Computed values

VO₂(IO₃) (Cc) by r2SCAN+rVV10 shifted to the HSE06 gap -> onset of direct absorption at 1 per μm 3.50 eV, calculated onset above band gap 0.17 eV, onset of direct absorption at 10 per μm 3.57 eV, direct absorption at 589 nm 0.00 per μm, efficiency of an ideal solar cell 0.5 μm thick by direct absorption 1.5 %
BaU2O7 (I41/amd) by r2SCAN shifted to the HSE06 gap -> onset of direct absorption at 1 per μm 4.27 eV, calculated onset above band gap 0.25 eV, onset of direct absorption at 10 per μm 4.46 eV, direct absorption at 589 nm 0.00 per μm, efficiency of an ideal solar cell 0.5 μm thick by direct absorption 0.0 %
Tl3AlCl6 (Cmc21) by r2SCAN+rVV10 shifted to the HSE06 gap -> onset of direct absorption at 1 per μm 4.61 eV, calculated onset above band gap 0.26 eV, onset of direct absorption at 10 per μm 4.75 eV, direct absorption at 589 nm 0.00 per μm, efficiency of an ideal solar cell 0.5 μm thick by direct absorption 0.0 %
RbSb₂F₇ (P2₁/c) by r2SCAN+rVV10 shifted to the HSE06 gap -> onset of direct absorption at 1 per μm 5.78 eV, calculated onset above band gap 0.11 eV, onset of direct absorption at 10 per μm 6.22 eV, direct absorption at 589 nm 0.00 per μm, efficiency of an ideal solar cell 0.5 μm thick by direct absorption 0.0 %
Gd₃CuGeS₇ (P6₃) by r2SCAN shifted to the HSE06 gap -> onset of direct absorption at 1 per μm 3.10 eV, calculated onset above band gap 0.39 eV, onset of direct absorption at 10 per μm 3.32 eV, direct absorption at 589 nm 0.00 per μm, efficiency of an ideal solar cell 0.5 μm thick by direct absorption 3.3 %
Rb3YSb2O6 (P-3m1) by r2SCAN shifted to the HSE06 gap -> onset of direct absorption at 1 per μm 4.19 eV, calculated onset above band gap 0.33 eV, onset of direct absorption at 10 per μm 4.45 eV, direct absorption at 589 nm 0.00 per μm, efficiency of an ideal solar cell 0.5 μm thick by direct absorption 0.0 %
NaLaHgF₆ (P3) by r2SCAN shifted to the HSE06 gap -> onset of direct absorption at 1 per μm 5.79 eV, calculated onset above band gap 0.40 eV, onset of direct absorption at 10 per μm 6.22 eV, direct absorption at 589 nm 0.00 per μm, efficiency of an ideal solar cell 0.5 μm thick by direct absorption 0.0 %
ZnCrP₂O₇ (P1̄) by r2SCAN+U shifted to the HSE06 gap -> onset of direct absorption at 1 per μm 4.63 eV, calculated onset above band gap 1.03 eV, onset of direct absorption at 10 per μm 6.94 eV, direct absorption at 589 nm 0.00 per μm, efficiency of an ideal solar cell 0.5 μm thick by direct absorption 0.1 %
AgFe(SeO3)2 (Pna21) by r2SCAN+U shifted to the HSE06 gap -> onset of direct absorption at 1 per μm 3.10 eV, calculated onset above band gap 0.02 eV, onset of direct absorption at 10 per μm 3.75 eV, direct absorption at 589 nm 0.00 per μm, efficiency of an ideal solar cell 0.5 μm thick by direct absorption 3.4 %
Rb3Tl3ZnF8 (R-3m) by r2SCAN shifted to the HSE06 gap -> onset of direct absorption at 1 per μm 4.84 eV, calculated onset above band gap 0.05 eV, onset of direct absorption at 10 per μm 4.91 eV, direct absorption at 589 nm 0.00 per μm, efficiency of an ideal solar cell 0.5 μm thick by direct absorption 0.0 %
Rb₂ReBr₄F₂ (C2/m) by r2SCAN+rVV10 shifted to the HSE06 gap -> onset of direct absorption at 1 per μm 2.88 eV, calculated onset above band gap 0.13 eV, onset of direct absorption at 10 per μm 3.36 eV, direct absorption at 589 nm 0.00 per μm, efficiency of an ideal solar cell 0.5 μm thick by direct absorption 3.0 %
Tl2ZnCl2F2 (C2/m) by r2SCAN+rVV10 shifted to the HSE06 gap -> onset of direct absorption at 1 per μm 4.62 eV, calculated onset above band gap 0.17 eV, onset of direct absorption at 10 per μm 4.94 eV, direct absorption at 589 nm 0.00 per μm, efficiency of an ideal solar cell 0.5 μm thick by direct absorption 0.0 %
C₅H₁₁Cl₂O₃V (P1̄) by r2SCAN+rVV10 shifted to the HSE06 gap -> onset of direct absorption at 1 per μm 3.54 eV, calculated onset above band gap 0.00 eV, onset of direct absorption at 10 per μm 3.90 eV, direct absorption at 589 nm 0.00 per μm, efficiency of an ideal solar cell 0.5 μm thick by direct absorption 1.0 %
TlSr₂Al₂F₁₁ (I4/mmm) by r2SCAN shifted to the HSE06 gap + SOC -> onset of direct absorption at 1 per μm 6.87 eV, calculated onset above band gap 0.06 eV, onset of direct absorption at 10 per μm 6.87 eV, direct absorption at 589 nm 0.00 per μm, efficiency of an ideal solar cell 0.5 μm thick by direct absorption 0.0 %
C₁₅H₁₁NO₃ (P1̄) by r2SCAN+rVV10 shifted to the HSE06 gap -> onset of direct absorption at 1 per μm 3.68 eV, calculated onset above band gap 0.08 eV, onset of direct absorption at 10 per μm 3.69 eV, direct absorption at 589 nm 0.00 per μm, efficiency of an ideal solar cell 0.5 μm thick by direct absorption 0.6 %
Mg2ScCr3S8 (R-3m) by r2SCAN shifted to the HSE06 gap -> onset of direct absorption at 1 per μm 2.91 eV, calculated onset above band gap 0.28 eV, onset of direct absorption at 10 per μm 3.17 eV, direct absorption at 589 nm 0.00 per μm, efficiency of an ideal solar cell 0.5 μm thick by direct absorption 5.0 %
C₆H₄CdN₂O₄S₃ (P2₁2₁2₁) by r2SCAN+rVV10 shifted to the HSE06 gap -> onset of direct absorption at 1 per μm 4.11 eV, calculated onset above band gap 0.17 eV, onset of direct absorption at 10 per μm 4.13 eV, direct absorption at 589 nm 0.00 per μm, efficiency of an ideal solar cell 0.5 μm thick by direct absorption 0.0 %
C10H14Cl2N4OZn (P-1) by r2SCAN+rVV10 shifted to the HSE06 gap -> onset of direct absorption at 1 per μm 4.76 eV, calculated onset above band gap 0.00 eV, onset of direct absorption at 10 per μm 4.78 eV, direct absorption at 589 nm 0.00 per μm, efficiency of an ideal solar cell 0.5 μm thick by direct absorption 0.0 %
K₂CaP₂O₆ (C2/m) by r2SCAN shifted to the HSE06 gap -> onset of direct absorption at 1 per μm 7.22 eV, calculated onset above band gap 0.65 eV, onset of direct absorption at 10 per μm 7.61 eV, direct absorption at 589 nm 0.00 per μm, efficiency of an ideal solar cell 0.5 μm thick by direct absorption 0.0 %
Li₃Sr₂TaN₄ (Pnnm) by r2SCAN shifted to the HSE06 gap -> onset of direct absorption at 1 per μm 3.22 eV, calculated onset above band gap 0.06 eV, onset of direct absorption at 10 per μm 3.87 eV, direct absorption at 589 nm 0.00 per μm, efficiency of an ideal solar cell 0.5 μm thick by direct absorption 2.6 %
Dy₃ONS₂ (C2/m) by r2SCAN shifted to the HSE06 gap (remark: 4f levels left out) -> onset of direct absorption at 1 per μm 3.68 eV, calculated onset above band gap 0.49 eV, onset of direct absorption at 10 per μm 4.01 eV, direct absorption at 589 nm 0.00 per μm, efficiency of an ideal solar cell 0.5 μm thick by direct absorption 0.8 %
Ga2I3 (P21/c) by r2SCAN+rVV10 shifted to the HSE06 gap -> onset of direct absorption at 1 per μm 3.08 eV, calculated onset above band gap 0.08 eV, onset of direct absorption at 10 per μm 3.16 eV, direct absorption at 589 nm 0.00 per μm, efficiency of an ideal solar cell 0.5 μm thick by direct absorption 3.7 %
C₂O₃F₆ (P1̄) by r2SCAN+rVV10 shifted to the HSE06 gap -> onset of direct absorption at 1 per μm 7.44 eV, calculated onset above band gap 0.04 eV, onset of direct absorption at 10 per μm 8.36 eV, direct absorption at 589 nm 0.00 per μm, efficiency of an ideal solar cell 0.5 μm thick by direct absorption 0.0 %
KPbScBr₆ (P3̄1c) by r2SCAN+rVV10 shifted to the HSE06 gap -> onset of direct absorption at 1 per μm 4.30 eV, calculated onset above band gap 0.00 eV, onset of direct absorption at 10 per μm 4.30 eV, direct absorption at 589 nm 0.00 per μm, efficiency of an ideal solar cell 0.5 μm thick by direct absorption 0.0 %
C12H16O6 (P-1) by r2SCAN+rVV10 shifted to the HSE06 gap -> onset of direct absorption at 1 per μm 6.71 eV, calculated onset above band gap 0.08 eV, onset of direct absorption at 10 per μm 7.71 eV, direct absorption at 589 nm 0.00 per μm, efficiency of an ideal solar cell 0.5 μm thick by direct absorption 0.0 %
Ba₂AgO₂Br (R3̄m) by r2SCAN+rVV10 shifted to the HSE06 gap -> onset of direct absorption at 1 per μm 4.10 eV, calculated onset above band gap 0.13 eV, onset of direct absorption at 10 per μm 4.23 eV, direct absorption at 589 nm 0.00 per μm, efficiency of an ideal solar cell 0.5 μm thick by direct absorption 0.0 %
Ag₂TiF₆ (P3̄1m) by r2SCAN shifted to the HSE06 gap -> onset of direct absorption at 1 per μm 4.62 eV, calculated onset above band gap 0.12 eV, onset of direct absorption at 10 per μm 4.67 eV, direct absorption at 589 nm 0.00 per μm, efficiency of an ideal solar cell 0.5 μm thick by direct absorption 0.0 %
Cs₃AuF₆ (P4/mnc) by r2SCAN shifted to the HSE06 gap -> onset of direct absorption at 1 per μm 4.81 eV, calculated onset above band gap 1.49 eV, onset of direct absorption at 10 per μm 6.39 eV, direct absorption at 589 nm 0.00 per μm, efficiency of an ideal solar cell 0.5 μm thick by direct absorption 0.2 %
C₄H₁₂CuN₈ (P1̄) by r2SCAN+rVV10 shifted to the HSE06 gap -> onset of direct absorption at 1 per μm 3.03 eV, calculated onset above band gap 0.00 eV, onset of direct absorption at 10 per μm 4.21 eV, direct absorption at 589 nm 0.00 per μm, efficiency of an ideal solar cell 0.5 μm thick by direct absorption 3.5 %
Ra₃In₂O₅F₂ (I4/mmm) by r2SCAN shifted to the HSE06 gap -> onset of direct absorption at 1 per μm 3.76 eV, calculated onset above band gap 0.92 eV, onset of direct absorption at 10 per μm 5.10 eV, direct absorption at 589 nm 0.00 per μm, efficiency of an ideal solar cell 0.5 μm thick by direct absorption 0.3 %
Rb₃Tl₃MgBr₈ (R3̄m) by r2SCAN+rVV10 shifted to the HSE06 gap -> onset of direct absorption at 1 per μm 4.41 eV, calculated onset above band gap 0.14 eV, onset of direct absorption at 10 per μm 4.91 eV, direct absorption at 589 nm 0.00 per μm, efficiency of an ideal solar cell 0.5 μm thick by direct absorption 0.0 %
RuS₃O₉ (Cc) by r2SCAN shifted to the HSE06 gap -> onset of direct absorption at 1 per μm 2.88 eV, calculated onset above band gap 0.10 eV, onset of direct absorption at 10 per μm 3.13 eV, direct absorption at 589 nm 0.00 per μm, efficiency of an ideal solar cell 0.5 μm thick by direct absorption 5.7 %